Simulation summary

Within r²SCAN+rVV10, tetragonal (P4mm) BaTiO₃(001) sandwiched between short-circuited Pt(001) electrodes (17 cation planes thick, ending in BaO, at -3% biaxial strain, fcc Pt strained to fit the film, single domain, at the interface that the polarization points away from) (remark: not checked against measurements; an interface reacted) is found to have an out-of-plane separation Δz between the film's outermost cations and the electrode's terminating plane of 2.78 angstrom, a first-layer buckling of the electrode of 0.43 angstrom, a total Bader charge in the interface-side half of the electrode slab of 0.24 e/nm², a mean QTAIM charge of the outermost O atoms in the film of -1.15 e and a largest outward offset of the film's O from its terminal cation layer of 0.52 angstrom.

Within PBEsol ΔSCF on r²SCAN+rVV10 geometries, an N atom (in C6H20N4Ta; bonded to 2 H and Ta; accepting an H bond from N) of the adsorbed product of the step N-Ta(NMe2)4* + NH3 → N-Ta(NH2)(NMe2)3* + HNMe2 (earlier: Ta(NMe2)5 binds at N-H and loses NMe2 as HNMe2) on (0001)-oriented β-Si₃N₄ with surface concentrations of 6.0 × 10¹⁴ NH₂/cm² and 6.0 × 10¹⁴ NH/cm² (coverage 0.67 per nm²) (remark: not checked against measurements; the product may have lower forms) is found to have a N 1s BE shift from N with 3 bonded H neighbors in NH₃ vapor of -3.59 eV.